In diffusion in fcc Cu (bulk) by RPBE (remark: the same calculation in r2SCAN missed its lab check) → migration barrier of the pair of substitutional In and a vacancy on Cu sites 0.71 eV